Relaxed structures from a DFT study of the reaction NH2N(CH3)2(g) → NH2* + N(CH3)2* (dissociative adsorption; NH2 goes to the Al rest atom and N(CH3)2 to the Al adatom) at an adatom and the nearest rest atom (bare Al and bare Al) on clean AlN(0001)-2×2 with Al adatoms

They can include metastable forms, forms that only their symmetry keeps from distorting, and reference structures, such as a clean host or a free molecule. Many lattices were held, and may come from another functional. Learned potentials proposed many of the starting structures, and made any amorphous part.

A slab (51 Al, 3 B, 2 C, 9 F, 17 H and 50 N atoms), relaxed in r2SCAN+rVV10 with the first 45 atoms held:
132
Lattice="10.7519 0 0 -5.3759 9.3114 0 0 0 30" pbc="T T F"
F 3.006 1.156 6
F 8.248 2.026 6
F -0.502 3.026 6
F -2.37 4.259 6
F 2.872 5.129 6
F 4.874 6.13 6
F 3.006 7.363 6
F -2.504 8.233 6
F -0.502 9.234 6
B 3.584 0 6.457
B -1.792 3.104 6.457
B 3.584 6.208 6.457
H 8.96 0 6.987
H 0.896 1.552 6.987
H 6.272 1.552 6.987
H 3.584 3.104 6.987
H 0.896 4.656 6.987
H 6.272 4.656 6.987
H -1.792 6.208 6.987
H -4.48 7.76 6.987
H 0.896 7.76 6.987
N 3.584 0 7.997
N 8.96 0 7.997
N 0.896 1.552 7.997
N 6.272 1.552 7.997
N -1.792 3.104 7.997
N 3.584 3.104 7.997
N 0.896 4.656 7.997
N 6.272 4.656 7.997
N -1.792 6.208 7.997
N 3.584 6.208 7.997
N -4.48 7.76 7.997
N 0.896 7.76 7.997
Al 1.792 0 8.585
Al 7.168 0 8.585
Al -0.896 1.552 8.585
Al 4.48 1.552 8.585
Al 1.792 3.104 8.585
Al 7.168 3.104 8.585
Al -0.896 4.656 8.585
Al 4.48 4.656 8.585
Al -3.584 6.208 8.585
Al 1.792 6.208 8.585
Al -0.896 7.76 8.585
Al 4.48 7.76 8.585
N 1.778 0.003 10.464
N -0.892 1.546 10.471
N 4.486 1.559 10.467
N 1.787 3.102 10.458
N 7.164 3.109 10.469
N -0.895 4.659 10.472
N 4.49 4.652 10.469
N 1.781 6.212 10.471
N 7.165 6.205 10.465
N -0.886 7.752 10.469
N 4.481 7.771 10.472
N 1.796 9.308 10.463
Al 8.963 0.009 11.106
Al 0.89 1.551 11.104
Al 6.282 1.554 11.077
Al 3.579 3.108 11.075
Al 8.961 3.096 11.086
Al 0.894 4.656 11.086
Al 6.274 4.65 11.105
Al -1.791 6.208 11.085
Al 3.583 6.209 11.064
Al -4.481 7.763 11.087
Al 0.898 7.763 11.105
Al -1.799 9.308 11.056
N 6.293 1.551 12.941
N 3.57 3.111 12.94
N 3.581 6.205 12.947
N -1.806 9.305 12.929
N 8.961 0.015 12.989
N 0.892 1.555 12.987
N 8.963 3.089 12.978
N 6.276 4.648 13.006
N 0.896 4.657 12.958
N -1.797 6.211 12.958
N -4.48 7.758 12.959
N 0.9 7.77 13.006
Al 4.487 1.55 13.51
Al 7.176 0.028 13.61
Al -0.885 1.554 13.65
Al 1.789 3.109 13.592
Al 7.178 3.077 13.603
Al -0.899 4.654 13.567
Al 4.458 4.65 13.568
Al -3.579 6.224 13.577
Al 1.799 6.193 13.571
Al -0.92 7.769 13.569
Al 4.477 7.759 13.566
Al -3.586 9.31 13.589
N 4.513 1.548 15.319
N -0.911 4.66 15.408
N 4.468 7.753 15.41
N 7.167 0.023 15.525
N 1.786 3.129 15.471
N 7.168 3.078 15.52
N 4.463 4.646 15.464
N -3.586 6.218 15.477
N 1.792 6.199 15.472
N -0.917 7.767 15.465
N -3.595 9.297 15.47
N -0.86 1.553 15.57
Al 6.263 4.654 15.899
Al 0.884 7.758 15.897
Al 3.589 0.049 16.104
Al 0.987 1.566 16.128
Al 3.594 3.051 16.102
Al 0.869 4.659 16.128
Al -1.793 6.211 16.13
Al 3.584 6.2 16.123
Al 6.247 7.759 16.123
Al 6.183 1.551 16.205
Al -1.781 3.121 16.169
Al 3.596 9.293 16.168
Al -0.916 4.731 17.946
Al 4.447 7.675 17.948
Al 4.131 1.548 18.002
N 1.018 1.411 18.197
H 0.687 0.422 18.261
H 0.226 1.992 18.521
H 2.014 3.666 19.09
N 2.131 1.574 19.166
H -3.161 8.834 19.595
C 1.975 2.871 19.837
C 2.063 0.463 20.131
H 1.025 2.924 20.389
H 2.807 2.988 20.534
H 1.1 0.446 20.659
H 2.87 0.598 20.853

A slab (51 Al, 3 B, 2 C, 9 F, 17 H and 50 N atoms), relaxed in r2SCAN+rVV10 with the first 45 atoms held:
132
Lattice="10.7519 0 0 -5.3759 9.3114 0 0 0 30" pbc="T T F"
F 3.006 1.156 6
F 8.248 2.026 6
F -0.502 3.026 6
F -2.37 4.259 6
F 2.872 5.129 6
F 4.874 6.13 6
F 3.006 7.363 6
F -2.504 8.233 6
F -0.502 9.234 6
B 3.584 0 6.457
B -1.792 3.104 6.457
B 3.584 6.208 6.457
H 8.96 0 6.987
H 0.896 1.552 6.987
H 6.272 1.552 6.987
H 3.584 3.104 6.987
H 0.896 4.656 6.987
H 6.272 4.656 6.987
H -1.792 6.208 6.987
H -4.48 7.76 6.987
H 0.896 7.76 6.987
N 3.584 0 7.997
N 8.96 0 7.997
N 0.896 1.552 7.997
N 6.272 1.552 7.997
N -1.792 3.104 7.997
N 3.584 3.104 7.997
N 0.896 4.656 7.997
N 6.272 4.656 7.997
N -1.792 6.208 7.997
N 3.584 6.208 7.997
N -4.48 7.76 7.997
N 0.896 7.76 7.997
Al 1.792 0 8.585
Al 7.168 0 8.585
Al -0.896 1.552 8.585
Al 4.48 1.552 8.585
Al 1.792 3.104 8.585
Al 7.168 3.104 8.585
Al -0.896 4.656 8.585
Al 4.48 4.656 8.585
Al -3.584 6.208 8.585
Al 1.792 6.208 8.585
Al -0.896 7.76 8.585
Al 4.48 7.76 8.585
N 1.78 0.005 10.463
N -0.889 1.545 10.467
N 4.488 1.559 10.477
N 1.788 3.1 10.457
N 7.16 3.105 10.48
N 4.488 4.649 10.467
N -0.893 4.662 10.469
N -3.585 6.208 10.463
N 1.783 6.208 10.469
N -0.888 7.753 10.467
N 4.483 7.767 10.469
N 1.792 9.31 10.473
Al 8.97 0.005 11.094
Al 0.894 1.55 11.109
Al 6.276 1.553 11.099
Al -1.784 3.099 11.072
Al 3.576 3.11 11.082
Al 0.897 4.651 11.088
Al 6.27 4.66 11.101
Al -1.789 6.211 11.088
Al 3.585 6.205 11.066
Al -4.478 7.768 11.088
Al 0.893 7.752 11.1
Al -1.801 9.306 11.062
N 3.564 3.112 12.948
N 3.585 6.196 12.946
N -1.809 9.303 12.937
N 8.969 0.006 12.97
N 0.89 1.553 12.989
N 6.288 1.55 13.003
N -1.781 3.097 12.959
N 0.9 4.646 12.954
N 6.273 4.666 12.997
N -1.792 6.22 12.958
N -4.476 7.766 12.955
N 0.897 7.751 12.996
Al 4.435 1.551 13.523
Al 1.786 0.001 13.619
Al -0.89 1.554 13.64
Al 1.784 3.103 13.625
Al 7.202 3.127 13.555
Al 4.456 4.645 13.594
Al -0.89 4.663 13.565
Al -3.573 6.242 13.578
Al 1.804 6.174 13.573
Al 4.486 7.749 13.565
Al -0.919 7.774 13.595
Al 1.824 9.287 13.562
N 4.472 1.552 15.364
N -0.909 4.67 15.396
N 4.466 7.743 15.396
N 1.785 -0.001 15.489
N 9.836 1.552 15.538
N 1.784 3.103 15.492
N 7.168 3.114 15.498
N 4.477 4.628 15.491
N -3.574 6.247 15.469
N 1.803 6.168 15.465
N -0.898 7.787 15.491
N 1.79 9.3 15.501
Al 6.232 1.552 15.699
Al 6.273 4.707 15.917
Al 0.897 7.706 15.924
Al 0.869 4.633 16.142
Al -1.785 6.225 16.149
Al 6.244 7.783 16.142
Al 3.585 0.051 16.244
Al 0.909 1.551 16.157
Al -1.762 3.14 16.182
Al 3.584 3.055 16.241
Al 3.59 6.191 16.15
Al 3.614 9.275 16.181
N 1.204 1.551 18.047
Al -0.929 4.751 17.968
Al 4.445 7.669 17.968
Al 3.181 1.558 18.353
H 0.76 0.726 18.459
H 0.744 2.365 18.46
N 3.771 1.551 20.052
H 3.807 3.642 20.245
H -1.478 8.771 20.173
C 4.026 0.344 20.806
C 3.974 2.742 20.846
H 5.054 0.323 21.205
H 5.002 2.794 21.245
H 3.347 0.242 21.671
H 3.293 2.784 21.714

A slab (51 Al, 3 B, 2 C, 9 F, 17 H and 50 N atoms), relaxed in r2SCAN+rVV10 with the first 45 atoms held:
132
Lattice="10.7519 0 0 -5.3759 9.3114 0 0 0 30" pbc="T T F"
F 3.006 1.156 6
F 8.248 2.026 6
F -0.502 3.026 6
F -2.37 4.259 6
F 2.872 5.129 6
F 4.874 6.13 6
F 3.006 7.363 6
F -2.504 8.233 6
F -0.502 9.234 6
B 3.584 0 6.457
B -1.792 3.104 6.457
B 3.584 6.208 6.457
H 8.96 0 6.987
H 0.896 1.552 6.987
H 6.272 1.552 6.987
H 3.584 3.104 6.987
H 0.896 4.656 6.987
H 6.272 4.656 6.987
H -1.792 6.208 6.987
H -4.48 7.76 6.987
H 0.896 7.76 6.987
N 3.584 0 7.997
N 8.96 0 7.997
N 0.896 1.552 7.997
N 6.272 1.552 7.997
N -1.792 3.104 7.997
N 3.584 3.104 7.997
N 0.896 4.656 7.997
N 6.272 4.656 7.997
N -1.792 6.208 7.997
N 3.584 6.208 7.997
N -4.48 7.76 7.997
N 0.896 7.76 7.997
Al 1.792 0 8.585
Al 7.168 0 8.585
Al -0.896 1.552 8.585
Al 4.48 1.552 8.585
Al 1.792 3.104 8.585
Al 7.168 3.104 8.585
Al -0.896 4.656 8.585
Al 4.48 4.656 8.585
Al -3.584 6.208 8.585
Al 1.792 6.208 8.585
Al -0.896 7.76 8.585
Al 4.48 7.76 8.585
N 1.778 0.003 10.464
N -0.892 1.546 10.471
N 4.486 1.56 10.467
N 1.786 3.102 10.458
N 7.164 3.109 10.47
N -0.896 4.659 10.473
N 4.49 4.652 10.469
N 1.781 6.211 10.471
N 7.165 6.205 10.465
N -0.886 7.752 10.469
N 4.48 7.772 10.472
N 1.796 9.308 10.463
Al 8.963 0.009 11.106
Al 0.889 1.551 11.104
Al 6.281 1.554 11.077
Al 3.579 3.108 11.075
Al 8.961 3.096 11.087
Al 0.894 4.657 11.086
Al 6.274 4.65 11.105
Al -1.791 6.208 11.085
Al 3.583 6.209 11.063
Al -4.482 7.763 11.086
Al 0.898 7.763 11.105
Al -1.799 9.308 11.055
N 6.292 1.551 12.942
N 3.569 3.112 12.94
N 3.58 6.206 12.946
N -1.806 9.305 12.929
N 8.961 0.016 12.989
N 0.891 1.554 12.988
N 8.962 3.089 12.979
N 6.276 4.648 13.005
N 0.895 4.657 12.957
N -1.797 6.212 12.958
N 0.9 7.771 13.006
N 6.271 7.757 12.957
Al 4.485 1.551 13.51
Al 7.176 0.029 13.61
Al 1.787 3.109 13.591
Al 7.177 3.077 13.604
Al -0.9 4.654 13.567
Al 4.457 4.651 13.568
Al -3.579 6.224 13.576
Al 1.799 6.193 13.57
Al -0.919 7.77 13.569
Al 4.476 7.759 13.566
Al -3.587 9.308 13.586
Al -0.886 1.554 13.651
N 4.51 1.552 15.32
N -0.91 4.661 15.409
N 4.466 7.754 15.409
N 7.166 0.025 15.526
N 1.783 3.127 15.469
N 7.167 3.08 15.522
N 4.462 4.648 15.463
N -3.586 6.218 15.474
N 1.791 6.198 15.47
N -0.915 7.77 15.465
N -3.593 9.29 15.467
N -0.861 1.553 15.573
Al 6.261 4.656 15.901
Al 0.886 7.758 15.899
Al 3.588 0.052 16.104
Al 0.992 1.553 16.12
Al 3.589 3.054 16.102
Al 0.87 4.659 16.125
Al -1.793 6.215 16.126
Al 3.583 6.201 16.125
Al 6.246 7.758 16.125
Al 6.179 1.553 16.208
Al -1.782 3.124 16.17
Al 3.595 9.293 16.169
Al -0.92 4.744 17.95
Al 4.454 7.672 17.949
Al 4.111 1.554 18.003
N 0.983 1.538 18.185
H 0.411 0.689 18.366
H 0.369 2.35 18.39
N 2.111 1.552 19.158
H 2.073 3.643 19.315
H -3.278 8.776 19.351
C 2.013 0.345 19.993
C 2 2.773 19.971
H 1.055 2.799 20.53
H 1.067 0.317 20.551
H 2.85 0.358 20.695
H 2.838 2.782 20.672

A slab (51 Al, 3 B, 2 C, 9 F, 17 H and 50 N atoms), relaxed in r2SCAN+rVV10 with the first 45 atoms held:
132
Lattice="10.7519 0 0 -5.3759 9.3114 0 0 0 30" pbc="T T F"
F 3.006 1.156 6
F 8.248 2.026 6
F -0.502 3.026 6
F -2.37 4.259 6
F 2.872 5.129 6
F 4.874 6.13 6
F 3.006 7.363 6
F -2.504 8.233 6
F -0.502 9.234 6
B 3.584 0 6.457
B -1.792 3.104 6.457
B 3.584 6.208 6.457
H 8.96 0 6.987
H 0.896 1.552 6.987
H 6.272 1.552 6.987
H 3.584 3.104 6.987
H 0.896 4.656 6.987
H 6.272 4.656 6.987
H -1.792 6.208 6.987
H -4.48 7.76 6.987
H 0.896 7.76 6.987
N 3.584 0 7.997
N 8.96 0 7.997
N 0.896 1.552 7.997
N 6.272 1.552 7.997
N -1.792 3.104 7.997
N 3.584 3.104 7.997
N 0.896 4.656 7.997
N 6.272 4.656 7.997
N -1.792 6.208 7.997
N 3.584 6.208 7.997
N -4.48 7.76 7.997
N 0.896 7.76 7.997
Al 1.792 0 8.585
Al 7.168 0 8.585
Al -0.896 1.552 8.585
Al 4.48 1.552 8.585
Al 1.792 3.104 8.585
Al 7.168 3.104 8.585
Al -0.896 4.656 8.585
Al 4.48 4.656 8.585
Al -3.584 6.208 8.585
Al 1.792 6.208 8.585
Al -0.896 7.76 8.585
Al 4.48 7.76 8.585
N 1.78 0.005 10.462
N 7.168 -0.001 10.473
N -0.889 1.546 10.467
N 4.489 1.56 10.476
N 1.789 3.1 10.456
N 7.16 3.106 10.48
N 4.489 4.649 10.466
N -0.893 4.663 10.469
N -3.585 6.208 10.462
N 1.783 6.209 10.468
N -0.887 7.754 10.466
N 4.483 7.768 10.468
Al 8.97 0.006 11.093
Al 0.894 1.551 11.109
Al 6.276 1.554 11.1
Al -1.784 3.1 11.072
Al 3.576 3.11 11.082
Al 0.898 4.652 11.087
Al 6.27 4.661 11.1
Al -1.789 6.212 11.086
Al 3.585 6.205 11.065
Al -4.478 7.768 11.086
Al 0.894 7.753 11.1
Al -1.801 9.307 11.061
N 3.565 3.113 12.948
N 3.585 6.197 12.945
N -1.809 9.304 12.936
N 8.969 0.007 12.97
N 0.89 1.555 12.988
N 6.288 1.552 13.003
N -1.782 3.099 12.958
N 0.9 4.648 12.953
N 6.274 4.667 12.996
N -1.792 6.221 12.957
N -4.476 7.767 12.953
N 0.898 7.752 12.996
Al 4.435 1.551 13.524
Al 1.786 0.002 13.617
Al -0.89 1.555 13.639
Al 1.785 3.104 13.625
Al 7.202 3.129 13.555
Al 4.457 4.646 13.593
Al -0.89 4.664 13.564
Al -3.573 6.243 13.577
Al 1.805 6.175 13.572
Al 4.486 7.75 13.564
Al -0.919 7.776 13.593
Al 1.824 9.289 13.561
N 4.472 1.553 15.366
N -0.909 4.672 15.395
N 4.467 7.745 15.395
N 1.785 0.002 15.485
N 9.835 1.554 15.535
N 1.786 3.105 15.492
N 7.167 3.116 15.498
N 4.479 4.63 15.49
N -3.573 6.249 15.467
N 1.804 6.169 15.464
N -0.897 7.789 15.489
N 1.791 9.302 15.501
Al 6.232 1.554 15.701
Al 6.273 4.71 15.919
Al 0.898 7.707 15.918
Al 0.869 4.635 16.142
Al -1.784 6.227 16.147
Al 3.591 6.192 16.149
Al 6.246 7.785 16.141
Al 3.582 0.052 16.244
Al 0.906 1.553 16.153
Al -1.762 3.142 16.18
Al 3.586 3.056 16.244
Al 3.615 9.277 16.18
N 1.191 1.552 18.042
Al -0.931 4.753 17.966
Al 4.447 7.669 17.965
Al 3.165 1.561 18.358
H 0.739 0.733 18.454
H 0.739 2.371 18.455
N 3.703 1.552 20.073
H 3.964 3.629 20.212
H -1.805 8.776 20.261
C 4.025 2.734 20.84
C 3.795 0.348 20.869
H 4.805 0.213 21.29
H 5.045 2.686 21.256
H 3.093 0.356 21.721
H 3.339 2.875 21.694

A slab (51 Al, 3 B, 2 C, 9 F, 17 H and 50 N atoms), relaxed in r2SCAN+rVV10 with the first 45 atoms held:
132
Lattice="10.7519 0 0 -5.3759 9.3114 0 0 0 30" pbc="T T F"
F 3.006 1.156 6
F 8.248 2.026 6
F -0.502 3.026 6
F -2.37 4.259 6
F 2.872 5.129 6
F 4.874 6.13 6
F 3.006 7.363 6
F -2.504 8.233 6
F -0.502 9.234 6
B 3.584 0 6.457
B -1.792 3.104 6.457
B 3.584 6.208 6.457
H 8.96 0 6.987
H 0.896 1.552 6.987
H 6.272 1.552 6.987
H 3.584 3.104 6.987
H 0.896 4.656 6.987
H 6.272 4.656 6.987
H -1.792 6.208 6.987
H -4.48 7.76 6.987
H 0.896 7.76 6.987
N 3.584 0 7.997
N 8.96 0 7.997
N 0.896 1.552 7.997
N 6.272 1.552 7.997
N -1.792 3.104 7.997
N 3.584 3.104 7.997
N 0.896 4.656 7.997
N 6.272 4.656 7.997
N -1.792 6.208 7.997
N 3.584 6.208 7.997
N -4.48 7.76 7.997
N 0.896 7.76 7.997
Al 1.792 0 8.585
Al 7.168 0 8.585
Al -0.896 1.552 8.585
Al 4.48 1.552 8.585
Al 1.792 3.104 8.585
Al 7.168 3.104 8.585
Al -0.896 4.656 8.585
Al 4.48 4.656 8.585
Al -3.584 6.208 8.585
Al 1.792 6.208 8.585
Al -0.896 7.76 8.585
Al 4.48 7.76 8.585
N 1.779 0.003 10.464
N -0.892 1.546 10.47
N 4.486 1.56 10.467
N 1.787 3.102 10.458
N 7.164 3.109 10.47
N -0.896 4.659 10.472
N 4.49 4.652 10.469
N 1.782 6.212 10.471
N 7.166 6.205 10.465
N -0.886 7.752 10.469
N 4.481 7.772 10.472
N 1.796 9.308 10.464
Al 8.964 0.01 11.106
Al 0.89 1.551 11.104
Al 6.282 1.554 11.079
Al 3.58 3.108 11.076
Al 8.962 3.096 11.087
Al 0.894 4.657 11.086
Al 6.275 4.65 11.106
Al -1.79 6.209 11.086
Al 3.584 6.209 11.064
Al -4.481 7.763 11.086
Al 0.898 7.764 11.106
Al -1.798 9.309 11.056
N 6.292 1.552 12.945
N 3.57 3.112 12.942
N 3.581 6.206 12.947
N -1.805 9.306 12.931
N 8.961 0.016 12.989
N 0.891 1.554 12.989
N 8.962 3.09 12.98
N 6.276 4.648 13.006
N 0.896 4.658 12.957
N -1.796 6.212 12.959
N 0.9 7.772 13.007
N 6.272 7.758 12.957
Al 4.486 1.551 13.514
Al 7.176 0.029 13.613
Al 1.788 3.11 13.593
Al 7.178 3.078 13.607
Al -0.899 4.655 13.568
Al 4.458 4.651 13.569
Al -3.579 6.224 13.578
Al 1.8 6.194 13.572
Al -0.918 7.771 13.57
Al 4.477 7.76 13.568
Al -3.586 9.308 13.588
Al -0.885 1.555 13.653
N 4.509 1.553 15.326
N -0.91 4.663 15.411
N 4.467 7.754 15.411
N 7.167 0.025 15.529
N 1.782 3.127 15.472
N 7.168 3.081 15.524
N 4.462 4.648 15.466
N -3.585 6.219 15.476
N 1.792 6.198 15.472
N -0.914 7.772 15.467
N -3.594 9.291 15.468
N -0.862 1.554 15.575
Al 6.262 4.657 15.904
Al 0.886 7.758 15.904
Al 3.588 0.052 16.108
Al 0.989 1.553 16.124
Al 3.589 3.055 16.106
Al 0.87 4.66 16.13
Al -1.793 6.217 16.128
Al 3.583 6.201 16.128
Al 6.246 7.758 16.129
Al 6.182 1.554 16.209
Al -1.781 3.126 16.173
Al 3.596 9.292 16.173
Al 4.122 1.555 18.007
Al -0.921 4.752 17.954
Al 4.454 7.668 17.954
N 0.96 1.549 18.185
H 0.375 0.709 18.369
H 0.353 2.37 18.377
N 2.079 1.558 19.166
H 2.057 3.648 19.327
H -3.31 8.782 19.358
C 1.969 0.35 19.997
C 1.965 2.777 19.979
H 1.014 0.32 20.54
H 1.01 2.811 20.523
H 2.793 0.364 20.714
H 2.79 2.777 20.695
